With SevenNet-l3i5 (machine-learned potential), we obtain for B2 titanium nickelide in Pm-3m (remark: without LO-TO splitting) a highest zone-center phonon frequency of 190 cm⁻¹.
Calculations on Mg3ZnSe4 in P-6m2 with MACE-MPA-0 (machine-learned potential) (remark: without LO-TO splitting) yield a highest zone-center phonon frequency of 282 cm⁻¹.